formula, system, method, length of the shortest cobalt–cobalt bond [angstrom], d_max(Co–Co) [angstrom], substrate–adsorbate bond distance d(Co–Hf) [angstrom]
bare Co(0001), "surface Co atom (bonded to 9 Co, and to Hf of the adsorbate; 0.2 Å below the adsorbate-free surface's top heavy atom) beside intact adsorbed HfI4, coverage 1.19 per nm²", r2SCAN+rVV10, 2.30, 2.47, 2.31